First-principles data

r2SCAN + Boltzmann transport with a constant relaxation time predicts that tetragonal AgO in P42/mmc (r2SCAN structure) (remark: this method missed its lab check on Hall coefficients for a constant mean free path) has a weak-field ordinary Hall coefficient at 295 K with the magnetic field along the a axis of -3.42 ×10⁻¹⁰ m³/C, a RH (ordinary, B → 0, B ∥ c, T = 295 K, negative if electron-like) of 1.15 ×10⁻¹⁰ m³/C and a directional mean of the ordinary Hall coefficient for ωcτ ≪ 1 at 295 K (RH < 0 for electrons) of -1.90 ×10⁻¹⁰ m³/C.

DD-PBE0 on HSE06 geometries gives a N interstitial in monoclinic HfO4Zr in Pc (polar orthorhombic phase, Hf and Zr in alternate (001) planes, charge 0, spin 1/2, about C1 symmetry) a spin population summed over all Hf atoms of 0.01 electrons, a spin population summed over all N atoms of 0.69 electrons, a spin population summed over all O atoms of 0.30 electrons and a spin population summed over all Zr atoms of 0.00 electrons.

r2SCAN-D4//ωB97X-D3(BJ) gives gaseous Ni(CO)2(NMe3) (name: dicarbonyl(trimethylamine)nickel) (remark: not checked against measurements; the double hybrid and the other functionals disagree) a vertical ionisation energy (VIE) of 7.45 eV and a first adiabatic ionization energy of 7.03 eV.

HSE06 + Boltzmann transport with a constant mean free path gives hexagonal Bi2CuZr6 in P-62m (r2SCAN structure) (remark: not checked against measurements) a transverse ordinary magnetoresistance Δρ/ρ0 (three-axis mean, B × mean free path = 100 T·nm) of 0.93 %, a transverse ordinary magnetoresistance Δρ/ρ0 (three-axis mean, B × mean free path = 1000 T·nm) of 34 %, a three-axis-averaged longitudinal orbital magnetoresistance at Bλ = 100 T·nm of 0.46 % and a three-axis-averaged longitudinal orbital magnetoresistance at Bλ = 1000 T·nm of 17 %.

ωB97M-V//ωB97X-D3(BJ) predicts that the reaction CF3O(g) + e⁻ → COF2⁺(g) + F(g) + 2e⁻ (parent molecule: trifluoromethoxy radical) (remark: not checked against measurements) has a thermodynamic threshold (T = 0 K) of 13.90 eV.

transition-state theory on PBE0-D3(BJ) predicts that the gas-phase reaction AuMe3(PMe3) + NH3 → AuMe2(NH2)(PMe3) + CH4 (remark: not checked against measurements; the barrier from the reactants' complex may be much higher) has a log10 of the pseudo-first-order rate coefficient (s⁻¹) at 200 °C under 100 Pa of the co-reactant of -15.9, a log10 of the pseudo-first-order rate coefficient (s⁻¹) at 300 °C under 100 Pa of the co-reactant of -12.6 and a log10 of the pseudo-first-order rate coefficient (s⁻¹) at 400 °C under 100 Pa of the co-reactant of -10.3.

RPBE//r2SCAN+rVV10 predicts that a neutral P atom on Si's site in H-terminated Si(001)-(2×1) (2.36 nm² cell) (remark: r2SCAN+rVV10 missed its lab check) has an energy change on moving the atom from the ninth layer to the top layer of 0.25 eV, a segregation energy from the ninth to the second atomic layer, negative if favourable of 0.01 eV, an energy of the atom in the third layer between the dimer rows relative to the ninth layer of 0.24 eV, a segregation energy from the ninth to the third atomic layer (under a dimer row), negative if favourable of -0.07 eV, a segregation energy from the ninth to the fourth atomic layer (between the dimer rows), negative if favourable of 0.15 eV and a ΔE_seg (L9 → L4, sub-dimer-row site), <0 favourable of -0.08 eV.

HSE06 on r2SCAN geometries gives a Zn atom (bonded to 4 O; 3.33 Å from the defect) at interstitial H (charge +1; as a hydroxyl; nearest metals Ga at 2.5 Å, Zn at 2.5 Å, Zn at 2.5 Å, Zn at 2.6 Å and Zn at 2.9 Å) in a-In–Ga–Zn–O with cation ratio In:Ga:Zn = 1:1:4 (remark: such values missed their lab check; a learned potential made the glass) a nuclear quadrupole coupling constant C_Q of ⁶⁷Zn of 31.4 MHz.